Task: estimate the PET-OMat-S (machine-learned potential) result for Cu3Co (Pmm2).
Answer: ΔEf 0.13 eV atom⁻¹

Task: estimate the BLYP result for SnSi2 (P3m1) (remark: doubtful: it includes the strain energy of another functional's geometry).
Answer: ΔEf 0.22 eV atom⁻¹

Q: What does rVV10 give for NaMgGa8 (C2/m) (remark: doubtful: it includes the strain energy of another functional's geometry)?
A: The ΔEf is -0.06 eV atom⁻¹.

Q: What does SCAN give for CaHfCo5Ni5 (Cmm2) (remark: doubtful: it includes the strain energy of another functional's geometry)?
A: The ΔEf is -0.02 eV atom⁻¹.

Task: estimate the PET-OMAD-S (machine-learned potential) result for Sn4S3Se (R-3m).
Answer: ΔEf -0.46 eV atom⁻¹

Q: What does PBE+D3(BJ) give for HfZrTaNbS8 (P2/m)?
A: The ΔEf is -1.38 eV atom⁻¹.

Task: estimate the PBE result for WMoN2 (P-3m1) (remark: doubtful: it includes the strain energy of another functional's geometry).
Answer: ΔEf -0.30 eV atom⁻¹

Task: estimate the vdW-DF-C09 result for CoPtNi6Si4 (Pm) (remark: doubtful: it includes the strain energy of another functional's geometry).
Answer: ΔEf -0.57 eV atom⁻¹